GGA-PBEsol predicts that C2HfSi (P3m1) has a bulk modulus of 177 GPa.